Calculated properties

Calculations on MoPt4 (space group I4/m) with HSE yield a density of states within about 0.4 eV of the Fermi energy of 0.656 states/eV per atom.